DFT results

| Crystal | Symmetry | System | Functional | Remark | Result |
|---|---|---|---|---|---|
| the aqueous cleavage of the Si-C bond of Si(CH2SiH3)2(OH)-CH2SiH3 (a cluster model of SiC or SiCO) by HF | - | 3 further explicit waters, etchant at 1 mol/L, dissociative path | PBE0-D3(BJ)/SMD//B3LYP-D4 | this method missed its lab check | overall free-energy barrier ΔG‡ (25 °C, largest climb from the reactants or any earlier minimum) 145.8 kJ/mol; common logarithm of the transition-state theory (TST) rate per bond per second in 1 molar etchant at 25 °C -12.8 |
| Os | P63/mmc | neutral Os vacancy | r²SCAN | not checked against measurements | formation energy 3.27 eV |
| W in place of Hf at the 180° domain wall on (010) in polar orthorhombic (Pca21) HfO2 | - | with the tetragonal pattern reversed and the polar layers in register, which is locally Pbca, charge +2, defect at (0, 0, 0) of the non-polar parent's cell, one defect per 53 Å² of wall | HSE06 on r²SCAN+rVV10 geometries | not checked against measurements; uncorrected for its images' field, which can attract the wall | defect binding energy at the domain wall, where positive values favour binding -0.010 eV; abs(E_domain 1 − E_domain 2) of the defect 0.001 eV |
| Mg2Tl | P-62m | r2SCAN lattice parameters and atomic positions | PBEsol + Boltzmann transport with a constant mean free path | the same calculation in r2SCAN missed its lab check; a component's sign depends on the scattering that is assumed | ordinary low-field Hall coefficient R_H for B ∥ a at 295 K (negative for electrons) 1.63 ×10⁻¹⁰ m³/C; initial slope dρ_H/dB of the ordinary Hall resistivity at 295 K for B ∥ c (negative if electron-like) -0.869 ×10⁻¹⁰ m³/C; orientationally averaged weak-field ordinary Hall coefficient at 295 K 0.795 ×10⁻¹⁰ m³/C |
| gas-phase dissociation Ni(dmap) → Ni + dmap | - | dmap: 1-dimethylamino-2-propoxo | ωB97M-V//ωB97X-D3(BJ) | not checked against measurements; the double hybrid and the other functionals disagree | energy required to break the bond at T = 0 K 3.75 eV |
| diamond cubic Si | Fd-3m | Se on Si's site, charge +2, atom: Se with 4 Si at 2.51 Å, part of the defect | r²SCAN ΔSCF | such values missed their lab check, which had only other elements; one k-point can split like atoms by about 0.3 eV | initial-state Se 3d binding-energy shift with respect to the Se_Si defect with charge 0 1.25 eV |
| gas-phase reaction VI4 + NH3 → VI3(NH2) + HI | - | - | ωB97M-V//PBE0-D3(BJ) | not checked against measurements | reaction enthalpy at 298 K 25.0 kJ/mol; free energy change ΔG for the reaction at 298 K, 1 bar 18 kJ/mol; free energy change ΔG for the reaction at 500 K, 1 bar 11 kJ/mol; free energy change ΔG for the reaction at 700 K, 1 bar 3 kJ/mol |
| NiSi2 | Fm-3m | slip by 1/2[110] on (001), between atomic planes 1.35 Å apart | r²SCAN | not checked against measurements | unstable stacking fault energy γ_usf with relaxation only normal to the slip plane 1911 mJ/m²; fractional slip displacement at the energy maximum, relaxed only along the plane normal 0.5; τ_max (relaxed only along the normal) 18.65 GPa |
| aqueous reaction SiF3(N(SiH3)2) + H2SO4 → SiF3(OS(O)2(OH)) + SiH3(NHSiH3) | - | 1 mol dm⁻³ in pure water, undissociated forms, no explicit solvent | r²SCAN-D4/SMD//B3LYP-D4 | checked against only a few measurements | change in Gibbs energy on reaction at 25 °C 6.9 kJ/mol |
| amorphous In-Ga-Zn oxide (In:Ga:Zn = 4:2:3) | - | In atom (bonded to 5 O; 3.98 Å from the defect) at an O vacancy (charge +2; the missing O was bonded to 2 In, 1 Ga and 1 Zn; nearest metals Zn at 2.0 Å, In at 2.2 Å, Ga at 2.3 Å, In at 2.6 Å and Zn at 3.1 Å) | r²SCAN | such values missed their lab check, which had only other elements; a learned potential made the glass | QCC C_Q for In-115 -351 MHz; electric field gradient asymmetry parameter 0.85 |
| gas-phase dissociation SiMe3(NiPr2) → SiMe3 + NiPr2 | - | - | B2GP-PLYP-D3(BJ)//ωB97X-D3(BJ) | not checked against measurements | energy required to break the bond at T = 0 K 3.92 eV |
| α-cristobalite SiO2(101) slab terminated by 4.9 single Si–OH groups per nm² of surface | - | etch step (*CH2)(*O)2SiF + H2O(g) → (*CH2)(*O)SiF(OH) + *OH (H2O breaking the Si-O back bond; CH2 in place of one of the site's O neighbours), cell area 1.63 nm² | r²SCAN+rVV10 | charges from the smooth valence density | net Bader charge on the Si atom involved in the reaction at the transition state 3.12 e; net Bader charge on the H atom involved in the reaction at the transition state 0.68 e |
| gas-phase dissociative ionization e⁻ + ZnMe(vinyl) → ZnMe⁺ + C2H3 + 2 e⁻ | - | - | ωB97M-V//ωB97X-D3(BJ) | not checked against measurements | thermochemical threshold at 0 K 10.75 eV |
| Si-terminated TiSi(210) slab with TiBr3 adsorbed (bulk axes b < c < a) | - | - | optB88-vdW//rev-vdW-DF2 | the same calculation in rev-vdW-DF2 missed its lab check | adsorption energy (negative values indicate binding) -3.32 eV; formation energy E_f with respect to solid titanium and gaseous HBr and H2 -6.29 eV |
| Mo(100) surface carrying 7.6 adsorbed chlorine atoms per nm², with no termination before adsorption | - | 0.79 nm² supercell | RPBE//r²SCAN+rVV10 | r2SCAN+rVV10 missed its lab check on level shifts; r2SCAN+rVV10's magnetism here may be an artefact | E_vac − E_F 5.04 eV; ΔΦ relative to the unmodified surface 1.13 eV |
| a-InGaZnO (In:Ga:Zn = 3:2:1) | - | O atom (neighbours Ga at 1.84 Å (which has 4 O), Zn at 1.96 Å (4 O), In at 2.04 Å (4 O); 2.72 Å from the defect) at an O vacancy (charge +2; the missing O was bonded to 2 In and 1 Zn; nearest metals In at 2.3 Å, In at 2.6 Å, Zn at 2.8 Å, Ga at 2.9 Å and Ga at 3.4 Å) | HSE06 on r²SCAN geometries | such values missed their lab check; a learned potential made the glass | nuclear quadrupole coupling constant C_Q of ¹⁷O 4.43 MHz; electric field gradient asymmetry parameter 0.62 |
| wurtzite-structure Al0.67Sc0.33N with 2.08% of its cation sites occupied by La | - | zero stress, single Al31Sc16LaN48 SQS, lowest-energy unconstrained switching path found, 48 f.u. reversed | r²SCAN+rVV10 | not checked against measurements | ΔE_sw (switching barrier) 72.7 meV per formula unit |
| interstitial hydrogen in amorphous indium gallium zinc oxide (In:Ga:Zn = 3:1:1) | - | N = 168 atoms, sample 4 | HSE06 (relaxed in HSE06) | a learned potential made the glass; not checked against measurements; the RPA puts such levels lower in energy | level depth E_C − ε(+1/-1) with each charge at its own most stable site (charge -1 limited to the hydride form) -1.03 eV; thermodynamic (+1/-1) level measured downwards from the conduction band minimum, with the site optimized separately for each charge state -0.75 eV |
| a-InGaZnO4 | - | H atom (neighbours Zn at 1.68 Å (which has 3 O), Ga at 1.71 Å (4 O); nearest O at 2.50 and 2.58 Å) at interstitial H (charge -1; as H on metal; nearest metals Zn at 1.7 Å, Ga at 1.7 Å, Zn at 2.7 Å, Ga at 3.2 Å and Ga at 3.2 Å) | r²SCAN | such values missed their lab check, which had only other elements; a learned potential made the glass; usually not the lowest form at this charge | ²H quadrupolar coupling constant (C_Q) 0.083 MHz; electric field gradient asymmetry parameter 0.15 |
| HfSiO4 | I41/amd | Zn on Hf's site, in its lowest form at each charge | HSE | not checked against measurements | ε(0/-2) − E_VBM at ΔV/V = -1.5% (hydrostatic) 1.214 eV; ε(0/-2) − E_VBM at ΔV/V = +1.5% (hydrostatic) 1.223 eV; ε(0/-2) − E_VBM at -2% biaxial (001) strain 1.249 eV; ε(0/-2) − E_VBM at +2% biaxial (001) strain 1.238 eV; Fermi level above E_V at which the stable charge state changes between 0 and -2, for the lowest-energy defect orientation at -1% strain under uniaxial stress along [100] 1.235 eV; Fermi level above E_V at which the stable charge state changes between 0 and -2, for the lowest-energy defect orientation at +1% strain under uniaxial stress along [100] 1.232 eV |
| wurtzite ZnO | P63mc | Li on Zn's site next to Mg on Zn's site, charge -1, atom: O with 1 Mg at 1.92 Å, 2 Zn at 1.92 Å and 1 Li at 1.98 Å, 1.9 Å from the defect | HSE06 ΔSCF on r²SCAN geometries | such values missed their lab check | O 1s core-level shift relative to the perfect crystal -1.16 eV |
| oxygen vacancy in amorphous Ga–Zn–O (Ga:Zn = 1:1) | - | N = 162 atoms, sample 8 | HSE06 + transition-state theory with r²SCAN prefactors | a learned potential made the glass; not checked against measurements | diffusion activation energy of the defect (charge state +2, 100–400 °C) 2.27 eV; lg(D_0 / cm² s⁻¹), charge state +2, Arrhenius fit over 100–400 °C 0.3 |
| H-transfer step from adsorbed CH3OH to the W(110) surface, CH3OH* → CH2OH* + H* | - | - | rev-vdW-DF2 | not checked against measurements | reaction energy at infinite separation of the adsorbed species -0.60 eV |
| amorphous gallium zinc oxide with an atomic Ga:Zn ratio of 1:5 | - | O atom (of a hydroxyl; neighbours Zn at 1.92 Å (which has 4 O), Zn at 2.03 Å (4 O), Zn at 2.14 Å (4 O); H at 0.993 Å; 0.99 Å from the defect) at interstitial H (charge -1; as a hydroxyl; nearest metals Zn at 2.4 Å, Zn at 2.4 Å, Zn at 2.6 Å, Zn at 2.6 Å and Zn at 2.7 Å) | LAK on r²SCAN geometries | such values missed their lab check; a learned potential made the glass; metals trap two of the electrons, and in HSE06 such forms are almost never as stable as charge +1; includes a lasting rearrangement of the glass | nuclear quadrupole coupling constant C_Q of ¹⁷O -5.20 MHz; electric field gradient asymmetry parameter 0.68 |